Within HSE06, interstitial Mg (Mg(i)) in ZrO2 [No. 137] (remark: further charges may be stable) is found to have a zero phonon line (hole capture at charge +1) of 5.22 eV, a relaxation energy (hole capture at charge +1) of 0.98 eV, a mean phonon energy (hole capture at charge +1) of 69 meV, a lower bound on the Huang Rhys factor (hole capture at charge +1) of 14.3, a classical barrier to nonradiative capture (hole capture at charge +1) of 4.58 eV and an emission peak if radiative (hole capture at charge +1) of 4.24 eV.
Within r2SCAN+U, Sr2Co(BO3)2(001) [No. 12] (top layer Sr, then 2 O) is found to have a moment within spheres of topmost atoms (Co) of 2.62 μB.
LaPtO3(100) [No. 57] (top layer LaO2, then O, from the bulk band edges) was studied in r²SCAN, where its ionization potential equals 4.80 eV.
A Mg atom occupying a La lattice site (Mg(La)) in La2Zr2O7 [No. 12] was studied in r2SCAN with HSE06 band edges, where its transition level above valence band (0/-1) equals 1.25 eV and its transition level below conduction band (0/-1) equals 4.38 eV.
Pd5SnSe2 [No. 139] was studied in r2SCAN+rVV10, where its layer strain when freed equals 0.0 %, its layer spacing in the crystal equals 9.12 Å and its shortest contact between layers equals 3.51 Å.
F on O's site in brookite TiO2 [Pbca] (site 8c at 0.18 0.51 0.35, in the growth that favours it most) was studied in r2SCAN with HSE06 band edges (remark: further charges may be stable), where its formation energy with Fermi level at valence band top (charge +1) equals -3.40 eV.
Migration of the B vacancy in MnB [No. 63] (path: the easiest that leads in all three directions) was studied in r2SCAN on a learned potential's paths, where its migration barrier in all three directions equals 3.89 eV.
Within DD-RSH-CAM, Sn on Bi's site in Bi2WO4(TeO3)2 [C2/c] (remark: further charges may be stable) is found to have a transition level above valence band (+1/-1) of 2.47 eV and a transition level below conduction band (+1/-1) of 2.12 eV.
Within HSE06, the (001) surface of La2Cu2O5 [C2/c] (ending in Cu over CuO2, from the bulk band edges) is found to have an electron affinity of 2.83 eV.
Li on Ca's site in CaTiTeO6 [P312] was studied in r2SCAN with HSE06 band edges, where its transition level above valence band (0/-1) equals 1.08 eV and its transition level below conduction band (0/-1) equals 3.21 eV.
Mn on Sc's site in SrSc2(SeO3)4 [P-1] (site 1e at 0.5 0.5 0) was studied in r2SCAN with HSE06 band edges (remark: further charges may be stable), where its emission width at 300 K (hole capture at charge -1) equals 0.75 eV.
Within r2SCAN with HSE06 band edges, O vacancy in InNbO4 [P2/c] (site 4g at 0.24 0.12 0.6, in the growth that favours it most) (remark: further charges may be stable) is found to have a formation energy with Fermi level at valence band top (charge +2) of -4.54 eV, a formation energy with Fermi level at valence band top (charge +1) of -1.17 eV, a formation energy with Fermi level at valence band top (charge 0) of 2.00 eV, a formation energy with Fermi level at valence band top (charge -1) of 6.09 eV and a formation energy with Fermi level at valence band top (charge -2) of 10.76 eV.
Within HSE06, interstitial K in K3OI [Pm-3m] is found to have a transition level above valence band (+1/0) of 2.30 eV and a transition level below conduction band (+1/0) of 0.08 eV.
Within r²SCAN, the (11-23) surface of YAB (YAl3(BO3)4) [R32] (ending in O over 2 O, from the bulk band edges) is found to have an electron affinity of 1.51 eV.
A Se atom occupying a S lattice site (Se(S)) in HfP2S6 [No. 43] (Wyckoff site 16b, x = 0.01, y = 0.23, z = 0.17, growth conditions minimizing the defect formation energy) was studied in r2SCAN+rVV10 with HSE06 band edges (remark: further charges may be stable), where its formation energy with Fermi level at valence band top (charge 0) equals -0.01 eV.
Mg3PdO2(BO3)2(100) [No. 12] (top layer O, then Mg, O and B, from the bulk band edges) was studied in HSE06, where its electron affinity equals 4.66 eV.
Within HSE06, a F atom occupying a S lattice site (F(S)) in SnS2 [No. 227] (remark: further charges may be stable) is found to have a transition level above valence band (+1/0) of 2.03 eV and a transition level below conduction band (+1/0) of 0.04 eV.
Within r²SCAN, an As atom occupying a Si lattice site adjacent to an As atom occupying a Si lattice site (As(Si)–As(Si)) in quartz (SiO2) [No. 154] is found to have a metastable transition level above valence band (+2/+1) of 1.98 eV.
CaCu5-type SrPt5(10-10) (top layer Pt, then 2 Pt) was studied in r²SCAN, where its work function equals 5.68 eV.
Within r²SCAN, a dilute Au solute in La3In4Ge [I4/mcm] (remark: it replaces Ge; with a chemical potential of -0.89 eV for the replaced atom) is found to have a heat of solution from its element of -1.05 eV.
Within HSE06, a La vacancy adjacent to a Ge atom occupying a La lattice site (V(La)–Ge(La)) in hexagonal La2O3 (remark: the host may rearrange around Ge_La–v_La(-4); Ge_La–v_La(-4) may not be converged; some electrons of Ge_La–v_La(-6) may be the host's own; Ge_La–v_La(-6) may not be converged; Ge_La–v_La can rearrange into a lower defect; the host may rearrange around Ge_La–v_La(-6)) is found to have a transition level above valence band (-4/-6) of 4.89 eV and a transition level below conduction band (-4/-6) of 0.41 eV.
Within HSE06, a F atom occupying an O lattice site (F(O)) in geikielite (MgTiO3) (remark: further charges may be stable) is found to have a transition level above valence band (+1/0) of 4.21 eV and a transition level below conduction band (+1/0) of 1.10 eV.
Within r2SCAN+rVV10, NaHoSe2(0001) [No. 166] (top layer a half-occupied layer of Na, then Se, from the bulk band edges) (remark: 4f levels left out) is found to have an ionization potential of 3.27 eV.
Within HSE06, the (100) surface of CuIn2AsTe2 [I-4m2] (ending in CuIn2AsTe2 over CuIn2AsTe2, from the bulk band edges) is found to have an electron affinity of 4.43 eV.